DFT results

When the cubic Be-Mn compound Be<sub>3</sub>Mn (1 1 1) surface in Pm-3m, cubic (5.6 Å slab) is calculated with LDA (remark: doubtful: it includes the strain energy of another functional's geometry), the specific surface energy is 2.86 J m-2. When the (110) surface of ZrTiCu2 in P4/mmm (4.4 Å film) is calculated with EAM (force field), the specific surface energy is 1.87 J m-2. We ran RPBE on the (1 0 0) surface of stishovite (SiO<sub>2</sub>) in P4<sub>2</sub>/mnm, tetragonal (4.2 Å slab) and found that its specific surface energy is 0.86 J m-2. In the lab, SiO2 (amorphous) shows a mean surface energy of 0.26 J/m² (296 K, total surface energy, anhydrous, heat of solution). We ran GGA-PBE on the (100) surface of RuNiGe2 in P21 (14.3 Å film) and found that its specific surface energy is 1.40 J m-2. We ran LDA on the orthorhombic PtSi (0 1 0) surface in Pnma, orthorhombic (3.6 Å slab) (remark: doubtful: it includes the strain energy of another functional's geometry) and found that its specific surface energy is 1.44 J m-2. When the trigonal Ga<sub>3</sub>PAsSb (11-20) surface in P3m1, trigonal (6.2 Å slab) is calculated with MS2 (remark: doubtful: it includes the strain energy of another functional's geometry), the specific surface energy is 0.67 J m-2. We ran r²SCAN on the (100) surface of epsilon-Cu3Sn in Pmmn (4.3 Å film) (remark: doubtful: it includes the strain energy of another functional's geometry) and found that its specific surface energy is 0.98 J m-2. When the orthorhombic Ta-Mo compound TaMo<sub>4</sub> (0 1 0) surface in Fmmm, orthorhombic (9.1 Å slab) is calculated with PW91 (remark: doubtful: it includes the strain energy of another functional's geometry), the specific surface energy is 2.79 J m-2. We ran GGA-PBEsol on the cubic Co-Cu-Al compound CoCuAl (1 1 0) surface in F-43m, cubic (5.8 Å slab) and found that its specific surface energy is 1.51 J m-2. When the (1 0 0) surface of tetragonal CeIr<sub>2</sub>P<sub>2</sub> (cerium iridium phosphide) in P4/nmm, tetragonal (4.1 Å slab) is calculated with PET-OMat-S (machine-learned potential), the specific surface energy is 1.12 J m-2. We ran PET-OMat-S (machine-learned potential) on the (1 1 0) surface of orthorhombic LiFe<sub>2</sub>ZnAs<sub>2</sub> (lithium iron zinc arsenide) in Pmma, orthorhombic (7.7 Å slab) and found that its specific surface energy is 1.05 J m-2. We ran PET-OMat-S (machine-learned potential) on the tetragonal Ag-Au-Sn compound AgAuSn (1 0 0) surface in I4mm, tetragonal (7.3 Å slab) and found that its specific surface energy is 0.61 J m-2. When the hexagonal Zr-Ti compound ZrTi<sub>2</sub> (10-10) surface in P6/mmm, hexagonal (12.1 Å slab) is calculated with EAM (force field), the specific surface energy is 1.42 J m-2. We ran LDA on the (11-20) surface of Ag2Cu3Cl4Br in R3m (5.9 Å film) (remark: doubtful: it includes the strain energy of another functional's geometry) and found that its specific surface energy is 0.12 J m-2. When the (1 1 0) surface of orthorhombic BaSrSi<sub>4</sub> (barium strontium silicide) in C222<sub>1</sub>, orthorhombic (20.0 Å slab) is calculated with GGA-PBE, the specific surface energy is 0.80 J m-2. We ran GGA-PBE on the CuPt-ordered Ga<sub>2</sub>PAs (11-20) surface (8.0 Å slab) and found that its specific surface energy is 0.62 J m-2. When the (11-20) surface of HfTaC2 in R-3m (4.8 Å film) is calculated with SevenNet-0 (machine-learned potential), the specific surface energy is 3.15 J m-2. We ran LDA on the (110) surface of NbNiSi in F-43m (9.8 Å film) and found that its specific surface energy is 2.13 J m-2. When the (110) surface of B2 HfRu in Pm-3m (13.6 Å film) is calculated with vdW-DF-cx, the specific surface energy is 2.80 J m-2. When the (110) surface of Al2MnCu in P4/mmm (5.9 Å film) is calculated with PET-OMat-S (machine-learned potential), the specific surface energy is 1.50 J m-2. We ran MACE-MPA-0 (machine-learned potential) on the monoclinic NbAsP (1 0 0) surface in C2/m, monoclinic (16.1 Å slab) and found that its specific surface energy is 1.41 J m-2. When the tetragonal SiGeO<sub>4</sub> (1 0 0) surface in P-42<sub>1</sub>m, tetragonal (8.7 Å slab) is calculated with r²SCAN (remark: doubtful: it includes the strain energy of another functional's geometry), the specific surface energy is 1.26 J m-2. When the wolframite InTaO<sub>4</sub> (0 1 0) surface in P2/c, monoclinic (11.6 Å slab) is calculated with SevenNet-0 (machine-learned potential), the specific surface energy is 0.68 J m-2. We ran PBE+D3 on the (010) Al2GaInSb4 surface in Cm (8.8-Å-thick slab) (remark: doubtful: it includes the strain energy of another functional's geometry) and found that its specific surface energy is 0.63 J m-2. When the wurtzite GaAs (10-10) surface (10.4 Å slab) is calculated with GGA-PBE (remark: doubtful: it includes the strain energy of another functional's geometry), the specific surface energy is 0.48 J m-2. Experimentally, GaAs (zinc-blende, F-43m) has a surface energy of 0.86 J/m² ((110) face). When the gamma TiAl (1 1 0) surface (8.0 Å slab) is calculated with GGA-PBE, the specific surface energy is 1.65 J m-2. We ran LDA on the tetragonal Co-Au-Pb compound CoAuPb<sub>4</sub> (1 0 0) surface in I422, tetragonal (10.3 Å slab) and found that its specific surface energy is 0.47 J m-2. When the (110) surface of SnGeO4 in I41md (9.4 Å film) is calculated with LDA (remark: doubtful: it includes the strain energy of another functional's geometry), the specific surface energy is 1.34 J m-2. When the (100) surface of SrScSi4 in I-4m2 (8.4 Å film) is calculated with PET-OMat-S (machine-learned potential), the specific surface energy is 0.61 J m-2. We ran PET-OMat-S (machine-learned potential) on the tetragonal Ti-W-Ag-Cu compound TiWAgCu<sub>2</sub> (1 1 0) surface in I4mm, tetragonal (7.7 Å slab) and found that its specific surface energy is 1.61 J m-2. When the (100) surface of InGa2As3 in Imm2 (6.1 Å film) is calculated with GGA-PBE (remark: doubtful: it includes the strain energy of another functional's geometry), the specific surface energy is 0.52 J m-2. We ran PW91 on the rhombohedral Ru-Rh compound RuRh (11-20) surface in R-3m, rhombohedral (8.0 Å slab) (remark: doubtful: it includes the strain energy of another functional's geometry) and found that its specific surface energy is 2.63 J m-2.